DFT results

Tris(acetylacetonato)iridium adsorbed on a full inhibitor layer of (dimethylamino)trimethylsilane (bound by SiMe3(NMe2) + H* → SiC3H9* + C2H7N; 0.7 per nm²) on methylated amorphous SiO2 with 2.8 Si-CH3/nm² and 1.4 OH/nm² (model of SiOCH) (simulation cell cross-section 1.45 nm²) was studied in r2SCAN+rVV10 (remark: not checked against measurements; crowded by its periodic images; one patch of a glass that a learned potential made; the slab may have a lower form), where its adsorption energy for molecular (undissociated) adsorption, negative if favorable equals -0.98 eV.
Al/Co-terminated CoAl(110) with one Co atom 4.1 Å below the surface replaced by Pt was studied in BEEF-vdW on rescaled rev-vdW-DF2 geometries (remark: the same calculation in rev-vdW-DF2 missed its lab check on pure metals), where its formation energy of substitutional Pt on the Co site, referenced to solid Pt and ferromagnetic solid Co equals -0.48 eV.
Within DFT (r2SCAN), an In atom (with a share of the trapped electrons; neighbours O at 2.07, 2.30 and 2.31 Å; nearest metal In at 2.80 Å; 1.41 Å from the defect) at an O vacancy holding one H (charge -1; as H on metal; the missing O was bonded to 2 In and 1 Zn; nearest metals In at 1.4 Å, In at 2.4 Å, Zn at 2.6 Å, Ga at 3.1 Å and In at 3.7 Å) in InGaZnO4 (amorphous, low density, 4.75 g/cm³) (remark: a learned potential made the glass; metals trap two of the electrons, and in HSE06 such forms are almost never as stable as charge +1) is found to have a change in s-orbital occupation in the atomic sphere relative to the same atom in the defect-free structure of 0.20.
the Li adatom defect in free-standing monolayer InSe was studied in r2SCAN+rVV10 (remark: depends on the cell's size; not checked against measurements), where its uncharged-defect formation energy (μ_Li from bulk bcc Li) equals -0.20 eV.
Ni migration by the interstitial mechanism in ZrB2 in P6/mmm was studied in DFT (r2SCAN), where its magnetic moment of Ni in the lowest-energy state equals 0.0 μ_B, its defect-induced volume change upon relaxation, lowest-energy state equals 20.4 Å³ and its shortest Ni–B interatomic distance in the most stable configuration equals 1.95 Å.
Ga–P bond cleavage in Ga(OH)2(H2O)-PH2 (a cluster model of GaP) by HF in aqueous solution (extra explicit waters: 4, etchant: 1 M, path: new group binds to the metal first) was studied in LC-ωPBE-D3(BJ)/SMD//B3LYP-D4 (remark: this method missed its lab check; includes the metal's uptake of water; the metal may hold too few waters), where its relative Gibbs energy of the pre-reactive complex (25 °C, separated reactants as zero) equals -10.2 kJ/mol, its free energy of TS1 (H transfer) relative to isolated reactants at 25 °C equals 28.0 kJ/mol, its Gibbs energy of the first intermediate relative to the separated reactants (with the bond whole and no new group other than water on the metal, 25 °C) equals 10.2 kJ/mol, its Gibbs energy at 25 °C of the second transition state, where the gallium–fluorine bond forms, referenced to infinitely separated reactants equals 28.3 kJ/mol, its relative Gibbs energy ΔG of INT2 (bond uncleaved, incoming non-water group bound to the metal, 25 °C, separated reactants as zero) equals -18.4 kJ/mol and its ΔG of the product complex vs. separated reactants (25 °C) equals -33.7 kJ/mol.
F_C in cubic diamond (carbon) (charge -2, spin 1/2, about Cs symmetry, nucleus: F with 1 C at 1.31 Å, part of the defect, 1.97 Å from the atom with the most spin) was studied in hybrid DFT (HSE06), where its net unpaired spin inside the atomic Voronoi polyhedron equals 0.067 electrons, its net s-electron spin within the atom's projector augmented-wave sphere equals 0.001 electrons and its local p-channel spin population (PAW-sphere projection) equals 0.051 electrons.
Within scalar-relativistic ωB97M-V, an isolated pair of neutral Si and Lu atoms (lowest electronic state found, head-on collision, by centre-of-mass energy) (remark: not checked against measurements) is found to have a distance of closest approach at 1000 eV of 0.556 Å and a distance of closest approach at 3000 eV of 0.3874 Å.
Fe_i in 4H-silicon carbide in P6_3mc, hexagonal (4H polytype, charge 0, spin 1, about C3v symmetry, nucleus: C with 1 Fe at 1.83 Å and 4 Si at 1.84 to 2.05 Å, 1.83 Å from the atom with the most spin) was studied in DD-PBE0 on HSE06 geometries, where its ¹³C Fermi contact term a equals -2.77 MHz, its ¹³C anisotropic hyperfine parameter b (A∥ = a + 2b) equals -4.78 MHz and its net unpaired spin inside the atomic Voronoi polyhedron equals 0.264 electrons.
An ordered alloy with Al on 1 of 8 Ga sites in GaAs in F-43m (neutral Ga7AlAs8 cell of symmetry F-43m) was studied in DFT-PBEsol, where its average lattice parameter a referred to the host unit cell equals 5.663 Å.
Within PBEsol + Landauer transport, the Cl-decorated C54 TiSi2(001)/C54 TiSi2(001) interface (3.4 Cl atoms nm⁻²) (bottom layer first, close-packed atomic rows parallel, lattice parameters ordered a < b < c) (remark: the same calculation in r2SCAN missed its lab check on sharp joins of pure metals; an idealized interface) is found to have a RA of 2.05 fΩ m², a mean reflection coefficient for electrons of 52.5 % and a Landauer–Büttiker conductance per unit area of 0.2556 ×10¹⁵ S/m².
Within scalar-relativistic CCSD(T), an isolated pair of neutral Sc and Os atoms (lowest electronic state found, relative to the separate atoms) (remark: not checked against measurements) is found to have an E_int at R = 0.45 Å of 2896.2 eV, an E_int at R = 0.5 Å of 2080.7 eV, an E_int at R = 0.6 Å of 1145.1 eV, an E_int at R = 0.7 Å of 654.3 eV, an E_int at R = 0.8 Å of 376.3 eV and an E_int at R = 0.9 Å of 220.0 eV.